We ran DFT-PBE on Sn3Si4Ge7 [R3m] and found that its volume is 25 Å³ per atom. When NbMoN2 [P-6m2] is calculated with revTPSS, the calculated band gap is 0.0 eV. When ordered Zr0.75Hf0.25O2 [I-42m] is calculated with DFT-PBEsol, the density is 7.282 g/cm³, the mean distance to the nearest neighbour is 2.067 Å, the lattice constant a is 5.060 Å and the lattice constant c is 20.66 Å. When Sc2GeSiO7 [Cm] (-1.6% biaxial strain in the (001) plane) is calculated with DFT-PBE (remark: doubtful: it includes the strain energy of another functional's geometry), the energy relative to the unstrained cell is 10.03 meV/atom. We ran DFT-r2SCAN on ordered CdSe0.25S0.25Te0.5 [P4/mmm] and found that its formation energy is -0.5 eV per atom. When wurtzite aluminium antimonide (+1.5% shear strain between [1-100] and [0001]) is calculated with DFT-PBEsol, the mean distance to the nearest neighbour is 2.665 Å, the shortest distance from Sb to its first shell of neighbours is 2.664 Å and the longest distance from Sb to its first shell of neighbours is 2.678 Å. When cinnabar-type mercuric selenide (+1% biaxial strain in the (0001) plane, other dimensions held) is calculated with PBE0@PBE, the calculated band gap is 1.7 eV. Experimentally, unstrained HgSe (F-43m) has a band gap of 0.0 eV (zero-gap material). We ran PET-MAD-S 1.6 (machine-learned potential) on CuAl2-type Zr2Ni (-4.5% uniaxial strain along [100]) and found that its energy relative to the unstrained cell is 5.632 meV/atom and its uniaxial stress, positive in tension is -2.668 GPa. When TiVO4 [Imm2] is calculated with r2SCAN+D3(BJ)-ATM, the density of states within about 0.2 eV of the Fermi level is 0.198 states/eV per atom, the spin polarisation near the Fermi level is 99.99 % and the largest spin moment on one atom is 0.833 μB. We ran DFT (LDA) on Ta3MoTe8 [P-6m2] (remark: doubtful) and found that its density of states within about 0.4 eV of the Fermi level is 0.594 states/eV per atom. We ran DFT-PBE on CaNi9Ag2 [P63/mmc] and found that its volume is 13 Å³ per atom. We ran DFT-r2SCAN on ordered AlSb0.25As0.75 [Amm2] (remark: doubtful) and found that its electron effective mass is 0.21 electron masses.